First-principles data

| Formula | Case | Functional | Atoms-in-molecules (AIM) charge on N in the ground state [e] | net Bader charge of the core-ionized nitrogen atom, core-hole charge included [e] | Adsorbate Bader electron gain in the core-hole state (overstates charge transfer) | max–min spread in initial-state N 1s chemical shifts among like atoms [eV] |
|---|---|---|---|---|---|---|
| hydroxylated (1̄11) face of monoclinic-phase HfO₂ bearing 2.3 terminal and 2.3 bridging OH groups per square nanometer | N atom (bonded to 2 C and Al, and to Hf of the surface; one of 2 alike) of intact adsorbed Al(NMe2)3, surface coverage 0.76 nm⁻² | r²SCAN on r²SCAN+rVV10 geometries | -1.44 | -1.28 | 0.18 | 0.19 |